[r²SCAN] a-InGaZnO (In:Ga:Zn = 2:2:1), O atom (bonded to 1 In, 1 Ga and 2 Zn; 3.01 Å from the defect) at interstitial H (charge -1; as H on metal; nearest metals Zn at 1.6 Å, In at 1.9 Å, In at 3.0 Å, Zn at 3.3 Å and Zn at 3.3 Å) (remark: such values missed their lab check; a learned potential made the glass; usually not the lowest form at this charge; includes a lasting rearrangement of the glass): C_Q (e²qQ/h) of ¹⁷O = 2.82 MHz, EFG asymmetry parameter η = 0.44